Simulation summary

Formula, Symmetry, Theory, Remark, Result
HfSn2GeO8, Pmmm, r²SCAN, -, hole conductivity effective mass (directional harmonic mean) 1.807 m_e
CuGa₂PSe₂, I4̄m2, GGA-PBEsol, without LO-TO splitting, top zone-centre optical mode 353 cm⁻¹
TaFeNiAl, F4̄3m, HSE, -, computed band gap Eg 0.00 eV
NbIr₂Cu, I4/mmm, DFT-LDA, -, heat of formation -0.35 eV atom⁻¹